Simulation summary

With HSE06 hybrid DFT, we obtain for Al2Ga2NAs3 in Cm a calculated VBM–CBM gap of 0.26 eV.

Calculations on tetragonal HfN2OTi in I4mm, no. 107 (+0.8% biaxial strain in the (110) plane) with r2SCAN meta-GGA yield a unit cell dimension a of 3.891 Å, a c-axis lattice parameter of 10.48 Å, a ρ of 5.658 g/cm3, an avg. NN distance r_NN of 1.935 Å, a minimum first-shell distance around O of 1.791 Å and a longest O–neighbour distance in the first coordination sphere of 1.978 Å.

With HSE06 hybrid DFT, we obtain for L21 AlCo2Ta (-1.5% uniaxial strain along [110]) a calculated VBM–CBM gap of 0.00 eV.

Calculations on CsHI2 in I4/mcm with r2SCAN meta-GGA yield a unit cell dimension a of 8.393 Å, a c-axis lattice parameter of 9.747 Å, a ρ of 3.751 g/cm3 and an avg. NN distance r_NN of 2.431 Å.

Calculations on rhombohedral ordered GaP0.75As0.25 in R3m, no. 160 with DFT (PBEsol) yield a calculated smallest direct gap of 1.221 eV.

Calculations on TaNb3 in P2/m (on the lattice of TaMo3) with LDA (VWN) (remark: doubtful) yield an average v_F of 4.561 10⁵ m/s.

Calculations on monoclinic zirconium vanadium selenide ZrVSe4 in C2/m, no. 12 with HISS yield a calculated VBM–CBM gap of 0.00 eV.

With r2SCAN meta-GGA, we obtain for Ca2InSbO6 in C2/m (+0.8% biaxial strain in the (100) plane) an E_strain of 1.564 meV atom⁻¹ and an avg. in-plane stress (+ = tension) of 2.459 GPa.